Simulation summary

We ran r2SCAN ΔSCF on r2SCAN+rVV10 geometries on a surface Ru atom (bonded to 9 Ru, and to S of the adsorbate; 1.2 Å below the adsorbate-free surface's top heavy atom) beside intact adsorbed thiophene on Ru(0001), with a quarter layer of O in hcp hollows (2×2) (coverage 0.99 per nm²) (remark: its lab check passed, but had no case like this; partly dissociated, with a bond stretched by over 18%; a bond of the surface opens) and found that its Fermi-referenced Ru 3d5/2 XPS binding energy calibrated to a single measured peak is 279.86 eV, its EB(Ru 3d5/2) − EB(substrate Ru 3d5/2) is -0.14 eV, its initial-state Ru 3d5/2 chemical shift referenced to the substrate signal is -0.19 eV and its screening component of the substrate-referenced ruthenium 3d5/2 binding-energy shift is 0.05 eV.